Computed values

Formula	System	Method	Remark	Result
bare (110) face of InP	surface P atom (bonded to H and 3 In; 0.3 Å below the adsorbate-free surface's top heavy atom) beside the adsorbed product of the step N2H4 → NHNH2* + H* (N2H4 dissociates at a bond to H), coverage 0.68 per nm²	HSE06 ΔSCF on r2SCAN+rVV10 geometries	its lab check passed, but had no case like this; the product may have lower forms	core-level P 2p3/2 binding energy (from the vacuum level of the adsorbate-free surface, calibrated to one measured line) 134.17 eV; core-level P 2p3/2 binding-energy shift (relative to the substrate's own line) 0.83 eV
bare (10-10) face of GaN	P atom (bonded to 3 H, and to Ga of the surface) of intact adsorbed PH3, coverage 1.01 per nm²	PBEsol ΔSCF on r2SCAN+rVV10 geometries	its lab check passed, but had no case like this	core-level P 2p3/2 binding energy (from the vacuum level of the adsorbate-free surface, calibrated to one measured line) 136.73 eV
Mo(110)-(2×1)-O (θ = 1/2, 3-fold hollow sites)	P atom (in C4H10O3P; bonded to 3 O and C) of reacted BuPO3H2 (split into C4H10O3P (on Mo) and H (on O)), coverage 0.55 per nm²	RPBE ΔSCF on r2SCAN+rVV10 geometries	its lab check passed, but had no case like this; other products may be lower	core-level P 2p3/2 binding energy (from the Fermi level, calibrated to one measured line) 133.40 eV
p(2×2) asymmetric-dimer reconstruction of clean Ge(100)	P atom (in Cl2P; bonded to 2 Cl, and to Ge of the surface) of reacted PCl3 (split into Cl2P (on Ge) and Cl (on Ge)), coverage 0.78 per nm²	PBEsol ΔSCF on r2SCAN+rVV10 geometries	its lab check passed, but had no case like this; other products may be lower; less sure, as electrons probably drifted into a level that the hole pulls down	core-level P 2p3/2 binding energy (from the vacuum level of the adsorbate-free surface, calibrated to one measured line) 135.98 eV